DFT results

With r2SCAN meta-GGA, we obtain for Si at the Σ7 (111) twist grain boundary in fcc Cu (one solute atom per 1.16 nm²) (remark: this method missed its lab check) a minimum segregation energy over all sites, relative to a substitutional site in bulk Cu (negative if bound) of -0.12 eV.